Calculated properties

Calculations on ZnAl4 [I4/m] with r²SCAN yield a field gradient Vzz (Zn) of -0.33 ×10²¹ V/m², a field gradient's asymmetry (Zn) of 0.00, a quadrupole coupling size (Zn) of 0.959 MHz, a highest NQR line (Zn) of 0.288 MHz, a field gradient Vzz (Al) of -0.39 ×10²¹ V/m² and a field gradient's asymmetry (Al) of 1.
With r²SCAN+rVV10, we obtain for Hf3Ba2Se8 [C2/m, #12] a field gradient Vzz (Ba) of -10.5 ×10²¹ V/m², a field gradient's asymmetry (Ba) of 0.09, a quadrupole coupling size (Ba) of 59.9 MHz and a highest NQR line (Ba) of 30.0 MHz.